At the PBEsol + Kubo-Greenwood level, random substitution of cobalt by platinum in CoSi2 (space group Fm-3m) (36% of Co sites, equivalent to 12.1 per 100 total lattice sites, no thermal vibrations, isotropic average) (remark: the extrapolation to zero broadening is over 20% unsure) shows a residual resistivity ρ_0 of 13.3 micro-ohm cm and a ratio of residual resistivity ρ_0 to defect content of 1.1 μΩ cm per % of sites. At the PBEsol + Kubo-Greenwood level, random substitution of ruthenium by tantalum in Ru (space group P6_3/mmc) (mean over directions with stationary atoms, 6.2 defects for every 100 sites of the host lattice) shows a residual resistivity ρ_0 of 18.3 micro-ohm cm and a ratio of residual resistivity ρ_0 to defect content of 2.9 μΩ cm per % of sites. At the LDA + Kubo-Greenwood on PBEsol geometries level, random substitution of silicon by aluminum in NiSi (space group Pnma) (24% of Si sites, equivalent to 12.0 per 100 total lattice sites, no thermal vibrations, isotropic average) (remark: over 15% unsure, as the sampled cells differ; the extrapolation to zero broadening is over 20% unsure; a cell changed shape, which a film might not allow) shows a residual resistivity ρ_0 of 20.2 micro-ohm cm and a ratio of residual resistivity ρ_0 to defect content of 1.7 μΩ cm per % of sites. According to r2SCAN + Kubo-Greenwood on PBEsol geometries, random substitution of tantalum by ruthenium in Ta (space group Im-3m) (mean over directions with stationary atoms, 3.0 defects for every 100 sites of the host lattice) has a residual resistivity ρ_0 of 5.2 micro-ohm cm and a ratio of residual resistivity ρ_0 to defect content of 1.7 μΩ cm per % of sites.